DFT-PBEsol predicts that MoGeSi (P-62m, #189) (remark: doubtful: the cell is unstable against strain in DFT) has a C11 of 175.9 GPa, a C12 of 224.1 GPa, a C13 of 103.0 GPa, a C33 of 242.1 GPa and a C44 of -368.9 GPa.

DFT-HSE06 predicts that the La-Cu-Au compound LaCuAu2 (I4/mmm, #139) (remark: doubtful: the cell is unstable against strain in DFT) has a C11 of 15.69 GPa, a C12 of 141.1 GPa, a C13 of 73.05 GPa, a C33 of 84.25 GPa and a C44 of -63.45 GPa.

PET-OMAD-S (machine-learned potential) predicts that TaZnGe2 (tantalum zinc germanide) (P4/mmm, #123) has a C11 of 206.7 GPa, a C12 of 57.67 GPa, a C13 of 112.7 GPa, a C33 of 217.1 GPa and a C44 of 51.15 GPa.

DFT-HSE06 predicts that B2Al2P3Sb (R3m, #160) (remark: doubtful: the cell is unstable against strain in DFT) has a C11 of 170.6 GPa, a C12 of 44.64 GPa, a C13 of 4.99 GPa, a C33 of 46.48 GPa and a C44 of -37.54 GPa.

DFT-PBEsol predicts that In2B3N5 (I-4m2, #119) (remark: doubtful: the cell is unstable against strain in DFT) has a C11 of 473.4 GPa, a C12 of 75.56 GPa, a C13 of 157.4 GPa, a C33 of 497.1 GPa and a C44 of -47.04 GPa.

PET-OMat-S (machine-learned potential) gives SrAg2Te2 (strontium silver telluride) (P-3m1, #164) (remark: doubtful: the cell is unstable against strain in DFT) a C11 of 64.61 GPa, a C12 of 33.68 GPa, a C13 of 28.23 GPa, a C33 of 62.39 GPa and a C44 of -9.68 GPa.

DFT-PBEsol predicts that LuHf2NbO8 (lutetium hafnium niobium oxide) (I-4, #82) has a C11 of 354.0 GPa, a C12 of 117.2 GPa, a C13 of 91.61 GPa, a C33 of 300.5 GPa and a C44 of 31.69 GPa.

DFT-HSE06 predicts that Zr4V2C3 (zirconium vanadium carbide) (P31m, #157) (remark: doubtful: the cell is unstable against strain in DFT) has a C11 of 307.9 GPa, a C12 of 71.25 GPa, a C13 of 55.74 GPa, a C33 of 224.9 GPa and a C44 of -253.6 GPa.

HISS predicts that MgHg3O4 (P-43m) (remark: doubtful: the cell is unstable against strain in DFT) has a C11 of 126.9 GPa, a C12 of 108.2 GPa and a C44 of -1.06 GPa.

PET-OMat-S (machine-learned potential) predicts that the Ta-Au-Al compound TaAu2Al (P63/mmc, #194) has a C11 of 166.9 GPa, a C12 of 171.8 GPa, a C13 of 127.0 GPa, a C33 of 213.7 GPa and a C44 of 36.69 GPa.

DFT-PBEsol gives Sr2BaBN3 (P4/mmm, #123) (remark: doubtful: the cell is unstable against strain in DFT) a C11 of 116.5 GPa, a C12 of 39.55 GPa, a C13 of 35.42 GPa, a C33 of 156.8 GPa and a C44 of -5.44 GPa.

PET-MAD-S 1.6 (machine-learned potential) predicts that YCuTe2 (yttrium copper telluride) (P-3m1, #164) has a C11 of 79.98 GPa, a C12 of 31.74 GPa, a C13 of 37.19 GPa, a C33 of 89.03 GPa and a C44 of 3.20 GPa.

DFT-PBEsol predicts that HfMnPdRh (F-43m) (remark: doubtful: the cell is unstable against strain in DFT) has a C11 of 125.2 GPa, a C12 of 196.6 GPa and a C44 of 80.45 GPa.

DFT (LDA) gives NiSnP (nickel tin phosphide) (F-43m, #216) (remark: doubtful: the cell is unstable against strain in DFT) a C11 of 172.4 GPa, a C12 of 101.8 GPa and a C44 of -20.78 GPa.

DFT-PBEsol gives CsBrF2 (P63/mmc) a C11 of 19.55 GPa, a C12 of 11.73 GPa, a C13 of 11.06 GPa, a C33 of 15.35 GPa and a C44 of -0.87 GPa.

SevenNet-0 (machine-learned potential) predicts that YCu5Sb (yttrium copper antimonide) (P4/mmm, #123) (remark: doubtful: the cell is unstable against strain in DFT) has a C11 of 95.10 GPa, a C12 of 97.04 GPa, a C13 of 78.67 GPa, a C33 of 108.7 GPa and a C44 of 5.88 GPa.

MACE-MPA-0 (machine-learned potential) predicts that Al2STe2 (I41md, #109) (remark: doubtful: the cell is unstable against strain in DFT) has a C11 of 39.13 GPa, a C12 of 22.82 GPa, a C13 of 9.02 GPa, a C33 of 35.57 GPa and a C44 of 11.26 GPa.

DFT-PBEsol predicts that the Ru-Pt compound RuPt2 (I4/mmm, #139) (remark: doubtful: the cell is unstable against strain in DFT) has a C11 of 281.2 GPa, a C12 of 366.9 GPa, a C13 of 197.1 GPa, a C33 of 590.7 GPa and a C44 of 177.2 GPa.

PET-OMAD-S (machine-learned potential) predicts that the Zn-La-Cd compound Zn4LaCd (P4/mmm, #123) has a C11 of 57.39 GPa, a C12 of 65.31 GPa, a C13 of 57.96 GPa, a C33 of 110.7 GPa and a C44 of 38.94 GPa.

MACE-MPA-0 (machine-learned potential) predicts that the Nb-Mo-Au compound Nb2MoAu (Fm-3m, #225) has a C11 of 163.6 GPa, a C12 of 192.6 GPa and a C44 of 36.49 GPa.

PET-OMat-S (machine-learned potential) gives the Ta-Au-Ag compound TaAuAg (P4/nmm, #129) a C11 of 198.0 GPa, a C12 of 110.2 GPa, a C13 of 102.4 GPa, a C33 of 169.1 GPa and a C44 of 27.31 GPa.

EAM (force field) predicts that the Au-Ag-Al compound AuAgAl2 (P4/mmm, #123) has a C11 of 90.62 GPa, a C12 of 105.4 GPa, a C13 of 83.17 GPa, a C33 of 134.5 GPa and a C44 of 30.31 GPa.

DFT-PBEsol gives LaCu2BiO2Te2 (P4mm, #99) a C11 of 143.0 GPa, a C12 of 48.34 GPa, a C13 of 53.79 GPa, a C33 of 87.67 GPa and a C44 of -6.66 GPa.

DFT-HSE06 predicts that Zr3InN (zirconium indium nitride) (Pm-3m, #221) has a C11 of 38.21 GPa, a C12 of 205.5 GPa and a C44 of -5.90 GPa.

DFT-PBEsol predicts that the Mg-Y-Zn-Hg compound MgYZn2Hg (I-4m2, #119) (remark: doubtful: the cell is unstable against strain in DFT) has a C11 of 54.98 GPa, a C12 of 102.8 GPa, a C13 of 55.55 GPa, a C33 of 113.3 GPa and a C44 of 40.25 GPa.

DFT-PBEsol gives scheelite lutetium niobate (remark: doubtful: the cell is unstable against strain in DFT) a C11 of 280.5 GPa, a C12 of 132.1 GPa, a C13 of 72.42 GPa, a C33 of 227.0 GPa and a C44 of 33.43 GPa.

DFT (LDA) gives ordered Sn0.5Si0.5As (I-42d, #122) (remark: doubtful: the cell is unstable against strain in DFT) a C11 of 111.6 GPa, a C12 of 67.47 GPa, a C13 of 39.31 GPa, a C33 of 40.15 GPa and a C44 of 19.25 GPa.

PET-MAD-S 1.6 (machine-learned potential) predicts that Ra2SeF2 (I4/mmm, #139) has a C11 of 55.42 GPa, a C12 of 14.69 GPa, a C13 of 20.60 GPa, a C33 of 60.89 GPa and a C44 of -0.32 GPa.

PET-OMat-S (machine-learned potential) predicts that ZrZn2Ga (Fm-3m) (remark: doubtful: the cell is unstable against strain in DFT) has a C11 of 42.88 GPa, a C12 of 97.79 GPa and a C44 of 3.09 GPa.

PET-OMat-S (machine-learned potential) gives Tl2PbCl6 (P-3m1) a C11 of 16.80 GPa, a C12 of 7.68 GPa, a C13 of 0.96 GPa, a C33 of 6.40 GPa and a C44 of -0.20 GPa.

DFT-PBEsol gives the Ti-Mo-Ga compound TiMo2Ga (P4/mmm, #123) (remark: doubtful: the cell is unstable against strain in DFT) a C11 of 233.4 GPa, a C12 of 254.8 GPa, a C13 of 133.2 GPa, a C33 of 293.4 GPa and a C44 of 78.33 GPa.

MACE-MPA-0+D3(BJ) (machine-learned potential) gives KTlO (R-3m) a C11 of 33.25 GPa, a C12 of 36.41 GPa, a C13 of 20.61 GPa, a C33 of 33.23 GPa and a C44 of 10.82 GPa.